{"compound": "NiPtF₆ (nickel platinum fluoride)", "space_group": "#148", "system": "neutral F vacancy, F-rich", "method": "r²SCAN+U", "total moment difference (final − initial) [μB]": -1}
{"compound": "h-BN", "space_group": "P63/mmc", "system": "Be on B's site next to N on B's site", "method": "HSE06", "remark": "the host may rearrange around N_B(-1)", "pairing energy (n-type limit, EF = Ec, positive if bound) [eV]": -0.09}
{"compound": "(100)-oriented potassium auride oxide surface", "space_group": "#221", "system": "K₂O-terminated, with KAu beneath, from the bulk band edges", "method": "r²SCAN+rVV10", "electron affinity (EA) [eV]": 2.01}
{"compound": "calcium orthostannate", "space_group": "#74", "system": "Sn on the Ca site, site 4a at 0 0 0", "method": "DD-RSH-CAM", "remark": "further charges may be stable", "(+2/+1) double donor level below the conduction band [eV]": 0.35}